clean (111) facet of Cu, reaction C3H7Cl2Si* + H2O → C3H8Cl2Si + OH* at a full inhibitor layer of trichloro(propyl)silane (bound by Si(nPr)Cl3 → SiC3H7Cl2* + Cl*; 2.0 per nm²), 1.48 nm² supercell
functional: r2SCAN+rVV10
remark: this method missed its lab check on layers' densities and losses; includes a rearrangement of the surface
activation energy E_a referenced to the adsorbed state: 1.20 eV

ZrO2(-111) (monoclinic, fluorinated surface, 18.0 F/nm²), ligand transfer F* + SiCl4 → Cl* + SiFCl3, which hands Cl to a top Zr atom (originally bonded to 5 F and 3 O), 1.33 nm² surface cell
functional: HSE06-D3(BJ)//r2SCAN+rVV10
remark: r2SCAN+rVV10 missed its lab check on barriers; a higher saddle may lie on the way; the starting site has a lower form; the surface is metastable, as it has a lower form
activation energy E_a, referenced to the adsorbed state: 0.98 eV
transition-state energy vs. reactants at infinite separation: 0.39 eV
reverse barrier from the adsorbed products: 0.57 eV

OSG network (SiCOH) of composition Si22C22O33H66 with as many CH3 groups as silicon atoms, reaction Si-CH3 + HCl → Si-Cl + CH4 of one molecule with one Si-CH3 bond, reaction at the bond whose TS lies lowest of those examined
functional: PBE0-D3(BJ) on r2SCAN+rVV10 geometries
remark: barely checked against measurements; the glass is a bond-switching model; probably about 0.2 eV too low, to judge by coupled cluster on molecules
transition-state energy above the molecule's lowest state beside the bond: 1.59 eV

bare Ru(0001), reaction Ta(NtBu)(NMe2)3 → C10H26N4Ta* + H* (by C-H scission; Ta(NtBu)(NMe2)3 = (tert-butylimido)tris(dimethylamido)tantalum), 1.01 nm² cell
functional: rev-vdW-DF2//r2SCAN+rVV10
remark: r2SCAN+rVV10 missed its lab check on barriers; crowded by its periodic images
activation energy E_a referenced to the adsorbed state: 0.50 eV
E_TS − E(separated reactants): -2.78 eV